First-principles data

HSE06+D3(BJ) predicts that a neutral missing Pt atom (v_Pt) (6-fold site) in rhombohedral Pt2BiSe3 in R-3m (48-atom supercell, elemental reference states) (remark: doubtful: it includes the strain energy of another functional's geometry) has a ΔEf of 1.28 eV.
r²SCAN gives a neutral missing Ni atom (Va_Ni) (site 2 of 4) in tetragonal V2Ni9Ge in P4/mmm (48-atom supercell, elemental reference states) a ΔEf of 1.92 eV.
r2SCAN+SOC gives a neutral missing Hf atom (v_Hf) in tetragonal HfRh4Zn2Ga in P4/mmm (32-atom supercell, elemental reference states) (remark: doubtful: it includes the strain energy of another functional's geometry) a ΔEf of 4.98 eV.
r2SCAN+rVV10 gives a neutral Te vacancy (site 4 of 7) in Ge2Sb4STe7 in Cm (42-atom cell, from the pure elements) a ΔEf of 1.62 eV.
PBEsol predicts that neutral antisite W on the Se sublattice (W_Se) (site 2 of 3) in monoclinic WSn3S5Se3 in Cm (24-atom supercell, elemental reference states) has a ΔEf of 3.64 eV.
BEEF-vdW gives a neutral Sb-on-In antisite (site 4 of 4) in In2AlAsSb2 in Pm (24-atom cell, from the pure elements) (remark: doubtful: it includes the strain energy of another functional's geometry) a ΔEf of 1.34 eV.
SevenNet-0 (machine-learned potential) predicts that a neutral Mg vacancy in Mg2GeO4 in Fddd (28-atom cell, from the pure elements) has a ΔEf of 7.89 eV.
r2SCAN+SOC gives a neutral In vacancy (site 3 of 4) in In2GaP3 in Cm (36-atom cell, from the pure elements) (remark: doubtful: it includes the strain energy of another functional's geometry) a ΔEf of 4.43 eV.
HSE06 predicts that a neutral O interstitial in Fr2Se3 in Cc (30-atom cell, Se-rich) (remark: doubtful: it includes the strain energy of another functional's geometry) has a ΔEf of -1.06 eV.
r²SCAN gives a neutral missing Br atom (v_Br) (3-fold site) in tetragonal Cs2ThBr5I in I4mm (36-atom supercell, elemental reference states) a ΔEf of 4.15 eV.
r2SCAN-L gives a neutral Mo interstitial in VMo2CrO6 in R3 (40-atom cell, from the pure elements) (remark: doubtful: it includes the strain energy of another functional's geometry) a ΔEf of 2.78 eV.
PBEsol gives a neutral Ru-on-Cu antisite (site 8 of 8) in RuNiCu8Al2 in P3m1 (36-atom cell, from the pure elements) a ΔEf of 0.05 eV.